DFT results

Formula  Space group  Case  Functional  Result
Cu3In  Pm-3m, no. 221  on the lattice of Ag3In  DFT (r2SCAN)  density of states within about 0.2 eV of the Fermi level 0.335 states/eV per atom; mean Fermi velocity 11.26 10⁵ m/s
CoAgCu2  Pmm2, no. 25  +1.6% uniaxial strain along [001]  DFT-LDA  density of states within about 0.2 eV of the Fermi level 0.885 states/eV per atom; mean Fermi velocity 2.930 10⁵ m/s; spin polarisation near the Fermi level -60.11 %; largest spin moment on one atom 1.447 μB
ordered Hg0.5Zn0.5Al3  P4/mmm, no. 123  -2.4% biaxial strain in the (110) plane  DFT (PBEsol)  density of states within about 0.2 eV of the Fermi level 0.370 states/eV per atom; mean in-plane stress, positive in tension -2.696 GPa
YFeSi  P4/nmm, no. 129  -  WC+SOC  density of states within about 0.2 eV of the Fermi level 0.898 states/eV per atom
NiAgCu4  Cm  -  DFT (PBEsol)  density of states within about 0.2 eV of the Fermi level 0.405 states/eV per atom
Ag2NiSn  Pm, no. 6  +0.75% biaxial strain in the (001) plane  DFT-LDA  density of states within about 0.2 eV of the Fermi level 0.430 states/eV per atom
TiNbCuAl5  P4/mmm, no. 123  +2% biaxial strain in the (001) plane  DFT (PBEsol)  density of states within about 0.2 eV of the Fermi level 0.816 states/eV per atom; energy relative to the unstrained cell 9.897 meV/atom; mean in-plane stress, positive in tension 5.030 GPa
niobium monocarbide  P-6m2, no. 187  on the lattice of NbN  optB88-vdW  density of states within about 0.2 eV of the Fermi level 0.740 states/eV per atom; mean Fermi velocity 4.024 10⁵ m/s
Ti3Se4  C2/m  +4.5% shear strain between [001] and [010]  DFT (r2SCAN)  density of states within about 0.2 eV of the Fermi level 0.566 states/eV per atom; spin polarisation near the Fermi level 45.66 %; largest spin moment on one atom 1.178 μB; energy relative to the unstrained cell 5.620 meV/atom; shear stress 1.962 GPa
Pd  Fm-3m  -1% biaxial strain in the (001) plane  LAK  density of states within about 0.2 eV of the Fermi level 2.165 states/eV per atom; mean Fermi velocity 2.644 10⁵ m/s; energy relative to the unstrained cell 0.857 meV/atom; mean in-plane stress, positive in tension -0.801 GPa
BiRuFe2O6  R3, no. 146  +5.4% shear strain between [0001] and [1-100]  DFT (PBE)  density of states within about 0.2 eV of the Fermi level 0.467 states/eV per atom; spin polarisation near the Fermi level -85.95 %; largest spin moment on one atom 3.616 μB; energy relative to the unstrained cell 2.169 meV/atom; shear stress 1.600 GPa
MoVS3Te  -  two-dimensional crystal, +2.4% biaxial strain in its plane  DFT (r2SCAN)  density of states within about 0.2 eV of the Fermi level 0.333 states/eV per atom; spin polarisation near the Fermi level -19.71 %; largest spin moment on one atom 0.613 μB
Fe5Ni  Cmmm, no. 65  at 7.5 GPa  LDA (VWN)  density of states within about 0.2 eV of the Fermi level 1.302 states/eV per atom; spin polarisation near the Fermi level -16.98 %; largest spin moment on one atom 2.373 μB
rock-salt germanium carbide  Fm-3m, no. 225  +3% biaxial strain in the (001) plane, other dimensions held  WC  density of states within about 0.2 eV of the Fermi level 0.462 states/eV per atom; mean Fermi velocity 7.046 10⁵ m/s
ScCrGa2  Pmmm, no. 47  on the lattice of ScNbGa2  DFT (PBEsol)  density of states within about 0.2 eV of the Fermi level 0.864 states/eV per atom; mean Fermi velocity 2.874 10⁵ m/s; spin polarisation near the Fermi level -1.02 %; largest spin moment on one atom 2.841 μB
Ir2GeSi  P21/m  -  DFT (PBE)  density of states within about 0.2 eV of the Fermi level 0.505 states/eV per atom